Simulation summary

| Formula | Symmetry | System | Theory | Remark | Result |
|---|---|---|---|---|---|
| tetragonal TaAgO₃(101) surface | - | 9.6 Å film | HSE06 | - | theoretical bandgap energy 3.55 eV |
| Ru4Ir4Co | - | (100) film, about 8 Å thick (on the ordered crystal's own axes), with Pt for the outermost Ir | r2SCAN | - | magnetization M 0.17 μB per atom |
| orthorhombic Mo₃Nb₂Si₁₀ | Fmmm, orthorhombic | neutral Si-on-Mo antisite defect (site 1 of 2), 45-atom cell | r2SCAN+SOC | - | D(E) averaged from about 0.4 eV below to about 0.4 eV above E_F 0.206 states/eV per atom |
| orthorhombic Nb₂B₃ | Cmcm, orthorhombic | Zr-on-Nb substitution (7-fold site), 12.5% Zr | r2SCAN | - | D(E) averaged from about 0.4 eV below to about 0.4 eV above E_F 0.271 states/eV per atom |
| ZnIn2SnSb4 | I-42m | (100) surface, 9.6 Å film | LDA | doubtful: it includes the strain energy of another functional's geometry | specific surface energy 0.82 J/m^2 |
| hexagonal Au₃Ag₃La₂Ca | P6̄2m, hexagonal | - | MS-B86bl | doubtful: it includes the strain energy of another functional's geometry | CaLa₂Ag₆–CaLa₂Au₆ mixing energy (P6/mmm endmembers as reference) -22.93 meV per atom |
| rhombohedral USrO₄ | - | - | r2SCAN | doubtful | electron effective mass 3.71 m_e |
| monoclinic ordered LaAl₀.₇₅Ga₀.₂₅ | C2/m, monoclinic | - | LDA | - | D(E) averaged from about 0.4 eV below to about 0.4 eV above E_F 0.671 states/eV per atom |
| tetragonal RuMoV(110) surface | P4/nmm, tetragonal | 8.5 Å film | r2SCAN | - | D(E) averaged from about 0.2 eV below to about 0.2 eV above E_F 0.849 states/eV per atom |
| Y5Sn3 | P63/mcm | Sr substituting for Y (15-fold site), 1 in 20 | r2SCAN | - | D(E) averaged from about 0.4 eV below to about 0.4 eV above E_F 0.586 states/eV per atom |
| tetragonal CoFe₇ | I4/mmm, tetragonal | Ni-on-Fe substitution (site 1 of 3), 1 in 28 | BEEF-vdW | doubtful: it includes the strain energy of another functional's geometry | substitutional energy -0.02 eV |
| tetragonal Be₂SrN₂(100) surface | I4/mcm, tetragonal | 11.2 Å film | PBEsol+D3(BJ) | - | ionization potential 4.85 eV |